DFT results

HSE06+D3(BJ) gives triclinic CH7Ga3O [P-1, no. 2] (remark: doubtful) a harmonic mean of the directional hole effective masses of 0.971 m_0.
rev-vdW-DF2 predicts that MoW3Te8 [Imm2] (remark: doubtful) has a harmonic mean of the directional hole effective masses of 0.523 m_0.
rVV10 gives orthorhombic C4H4I2ZnN2 [Imma, no. 74] (at p = 6 GPa) a harmonic mean of the directional hole effective masses of 0.423 m_0.
mBJ gives orthorhombic InAl2Sb3 [Imm2, no. 44] a harmonic mean of the directional hole effective masses of 0.205 m_0.